Q: What does transition-state theory on r2SCAN+rVV10 give for the reaction N-H* + MoCl5 → N-MoCl4* + HCl at a full inhibitor layer of 1,2-ethanedithiol (bound by ethanedithiol + NH2* → C2H5S2* + NH3; 3.4 per nm²) on amorphous Si3N4 surface with 4.3 NH2 nm⁻² and 4.3 NH nm⁻² (1.16 nm² surface unit cell, gas-phase pressure of 10 Pa) (remark: not checked against measurements; its edge-sharing tetrahedra may be unusually reactive; one patch of a glass that a learned potential made; the reference layer relaxed to a lower form; the slab has a lower form; with estimated vibrations)?
A: The log10 of the frequency factor for reaction of the adsorbed molecule in s⁻¹ at 400 °C is 11.8 and the log10 of the first-order rate constant for reaction of the adsorbed species, in s⁻¹, at 400 °C is -5.7.

Q: What does transition-state theory on r2SCAN+rVV10 give for the reaction HfCl4 → HfCl3* + Cl* at a full inhibitor layer of bis(dimethylamino)dimethylsilane (bound by SiMe2(NMe2)2 + H* → SiC4H12N* + C2H7N; 1.7 per nm²) on amorphous HfO2 with 6.7 OH per nm² (1.19 nm² cell, gas at 10 Pa) (remark: not checked against measurements; includes a rearrangement of the surface; one patch of a glass that a learned potential made; with estimated vibrations)?
A: The log10 of the frequency factor for reaction of the adsorbed molecule in s⁻¹ at 250 °C is 13.0 and the log10 of the first-order rate constant for reaction of the adsorbed species, in s⁻¹, at 250 °C is 2.3.

Task: estimate the transition-state theory on r2SCAN+rVV10 result for the reaction [C11H19O2]* + HfCp(NMe2)3 → NMe2* + [C11H19O2]Hf(C5H5)(NMe2)2* (HfCp(NMe2)3 = (cyclopentadienyl)tris(dimethylamido)hafnium) at a full inhibitor layer of 2,2,6,6-tetramethyl-3,5-heptanedione (enol) (bound by Hthd + OH* → C11H19O2* + H2O; 1.4 per nm²), less one molecule per cell, on amorphous SiO2 surface with an OH density of 4.1 nm⁻² (1.45 nm² surface unit cell, gas-phase pressure of 10 Pa) (remark: not checked against measurements; an unconfirmed saddle; one patch of a glass that a learned potential made; the slab has a lower form; with estimated vibrations).
Answer: log10 of the frequency factor for reaction of the adsorbed molecule in s⁻¹ at 250 °C 10.2 and log10 of the first-order rate constant for reaction of the adsorbed species, in s⁻¹, at 250 °C -17.7

Q: What does transition-state theory on r2SCAN+rVV10 give for the reaction O-H* + Ru(tmm)(CO)3 → O-Ru(CO)3(tmm·H)* (Ru(tmm)(CO)3 = tricarbonyl(trimethylenemethane)ruthenium) at a full inhibitor layer of ethanol (bound by EtOH + OH* → C2H5O* + H2O; 5.4 per nm²), less one molecule per cell, on amorphous Al2O3 surface with an OH density of 7.2 nm⁻² (1.11 nm² surface unit cell, gas-phase pressure of 10 Pa) (remark: not checked against measurements; one patch of a glass that a learned potential made; the slab has a lower form; with estimated vibrations)?
A: The log10 of the frequency factor for reaction of the adsorbed molecule in s⁻¹ at 250 °C is 13.1 and the log10 of the first-order rate constant for reaction of the adsorbed species, in s⁻¹, at 250 °C is -15.6.